Computed values

When (0001)-oriented wurtzite Al0.67Sc0.33N between shorted (111)-oriented platinum electrodes (8 cation planes thick, ordered alloy with zigzag chains of the rarer cation, fcc Pt strained to fit the film, abrupt single-domain model, with W in place of the metal of the electrode's first plane at its top interface, polarized away from the top interface) is calculated with PBEsol on r2SCAN+rVV10 geometries (remark: the same calculation in HSE06 missed its lab check), the electron injection barrier at the electrode from which the polarization points away is 0.49 eV, the electron barrier height for polarization directed toward the interface is 1.96 eV, the p-type SBH (polarization away from the interface) is 2.43 eV and the hole barrier height for polarization directed toward the interface is 0.97 eV. When a shorted capacitor of wurtzite ZnO (0001) between Ti-ended TiN(111) electrodes (8 cation planes thick, rock-salt TiN strained to fit the film, single domain) is calculated with r2SCAN+rVV10 (remark: the same calculation in HSE06 missed its lab check; an interface reacted; sensitive to the k-mesh; carriers spilled into the film in r2SCAN+rVV10, so barriers and fields reflect a pinned band edge, not the interface), the electron injection barrier at the electrode from which the polarization points away is -1.22 eV, the electron barrier height for polarization directed toward the interface is -0.71 eV, the p-type SBH (polarization away from the interface) is 2.41 eV and the hole barrier height for polarization directed toward the interface is 1.90 eV.